We ran r2SCAN on a neutral As-on-Mo antisite (site 1 of 2) in K2Mo3As3 (P-6m2) (32-atom cell) and found that its average outward movement of the atoms coordinating the defect site is 0.102 Å and its largest displacement of a host atom is 0.276 Å.

We ran r2SCAN on a neutral indium monovacancy (V<sub>In</sub>) (next to 2 As and 2 Sb) in In<sub>4</sub>As<sub>3</sub>Sb (#115) (32-atom cell) and found that its average outward movement of the atoms coordinating the defect site is -0.357 Å and its largest displacement of a host atom is 0.464 Å.

When a neutral Nb-on-I antisite (1-fold site) in NbOBrI2 (C2/m) (30-atom cell) is calculated with r2SCAN+rVV10, the average outward movement of the atoms coordinating the defect site is -0.097 Å and the largest displacement of a host atom is 2.080 Å.

When neutral antisite zirconium on the zinc sublattice (Zr<sub>Zn</sub>) (site 1 of 2) in HfZr<sub>12</sub>Zn<sub>3</sub> (#123) (32-atom cell) is calculated with r2SCAN (remark: doubtful: the cell, or its vacuum, may be too small for this result), the average outward movement of the atoms coordinating the defect site is 0.042 Å.

When a neutral cesium monovacancy (V<sub>Cs</sub>) (5-fold site) in Cs<sub>2</sub>TeOF<sub>4</sub> (#63) (32-atom cell) is calculated with r2SCAN, the average outward movement of the atoms coordinating the defect site is 0.063 Å and the largest displacement of a host atom is 0.324 Å.

When a neutral silver monovacancy (V<sub>Ag</sub>) (next to 5 Ag, 5 Al and 2 Y) in YAg<sub>7</sub>Al<sub>5</sub> (#5) (26-atom cell) is calculated with r2SCAN, the average outward movement of the atoms coordinating the defect site is -0.045 Å and the largest displacement of a host atom is 0.136 Å.

We ran r2SCAN on a neutral Ca-on-Ba antisite (site 1 of 2) in Ba3CaF8 (I4/mmm) (24-atom cell) and found that its average outward movement of the atoms coordinating the defect site is -0.177 Å and its largest displacement of a host atom is 0.186 Å.

We ran r2SCAN+rVV10 on neutral antisite selenium on the tellurium sublattice (Se<sub>Te</sub>) (next to 3 W) in W<sub>3</sub>MoSe<sub>5</sub>Te<sub>3</sub> (#1) (24-atom cell) and found that its average outward movement of the atoms coordinating the defect site is -0.043 Å and its largest displacement of a host atom is 0.057 Å.

We ran r2SCAN on a neutral oxygen monovacancy (V<sub>O</sub>) (site 1 of 2) in Ba<sub>2</sub>AgB<sub>2</sub>O<sub>6</sub> (#12) (66-atom cell) and found that its average outward movement of the atoms coordinating the defect site is 0.369 Å and its largest displacement of a host atom is 0.508 Å.

We ran r2SCAN on a neutral Al-on-Sb antisite (site 3 of 5) in Ga5AlPSb5 (P1) (24-atom cell) and found that its average outward movement of the atoms coordinating the defect site is -0.110 Å and its largest displacement of a host atom is 0.151 Å.

When neutral antisite uranium on the gold sublattice (U<sub>Au</sub>) in UAuCu<sub>4</sub> (#216) (24-atom cell) is calculated with PBEsol (remark: not the ground state), the average outward movement of the atoms coordinating the defect site is -0.004 Å and the largest displacement of a host atom is 0.352 Å.

We ran r2SCAN on a neutral Sr vacancy in SrPdAg4 (P-6m2) (36-atom cell) and found that its average outward movement of the atoms coordinating the defect site is -0.049 Å and its largest displacement of a host atom is 0.363 Å.

When neutral antisite phosphorus on the gallium sublattice (P<sub>Ga</sub>) in GaPO<sub>2</sub>S<sub>2</sub> (#1) (36-atom cell) is calculated with HSE06 (remark: doubtful: a label or description may not fit the structure that was computed), the average outward movement of the atoms coordinating the defect site is -0.314 Å.

We ran r2SCAN on a neutral molybdenum monovacancy (v<sub>Mo</sub>) (next to 8 Mo) in V<sub>3</sub>Mo<sub>5</sub> (#229) (32-atom cell) and found that its average outward movement of the atoms coordinating the defect site is -0.062 Å and its largest displacement of a host atom is 0.062 Å.

When a neutral Pt vacancy (site 1 of 3) in WPt5 (Cmmm) (36-atom cell) is calculated with r2SCAN, the average outward movement of the atoms coordinating the defect site is -0.083 Å and the largest displacement of a host atom is 0.123 Å.

When neutral antisite cobalt on the iridium sublattice (Co<sub>Ir</sub>) in IrCo<sub>2</sub>Ni<sub>2</sub>Al<sub>5</sub> (#99) (40-atom cell) is calculated with r2SCAN, the average outward movement of the atoms coordinating the defect site is -0.028 Å and the largest displacement of a host atom is 0.051 Å.